Simulation summary

r²SCAN predicts that a TaW5(0 0 1) slab (Cmmm) has a surface formation energy of 3.43 J/m2.

r2SCAN+rVV10 gives the (21-32) surface of SrPd3In2 (P6/mmm) a surface formation energy of 1.29 J/m2.

r2SCAN+rVV10 predicts that a LaMg2(0001) slab (P-62m) has a surface formation energy of 0.92 J/m2.

PBEsol predicts that a CsCl-type LiPd(2 1 0) slab has a surface formation energy of 1.27 J/m2.

r²SCAN predicts that a Sc3InO2(1 0 1) slab (Pmmn) has a surface formation energy of 0.98 J/m2.

r²SCAN gives the (10-10) surface of hcp Ba (P63/mmc) a surface formation energy of 0.34 J/m2.

r2SCAN+rVV10 predicts that a BaPb7Ti12O32(0 1 0) slab (Cm) has a surface formation energy of 1.23 J/m2.

r2SCAN+U gives the (01-12) surface of FeIn(BO3)2 (R-3) a surface formation energy of 1.06 J/m2.

r²SCAN gives the (11-23) surface of Pd4Al3Ge (R3) a surface formation energy of 1.44 J/m2.

r2SCAN+rVV10 predicts that a Hf2Ag(2 1 1) slab (I4/mcm) has a surface formation energy of 1.76 J/m2.

r2SCAN+rVV10 predicts that a (20-25)-oriented surface of SeF6 (selenium hexafluoride) (R-3) has a surface formation energy of 0.11 J/m2.

r2SCAN+rVV10 predicts that an In2S5(2 0 -1) slab (C2/m) has a surface formation energy of 0.15 J/m2.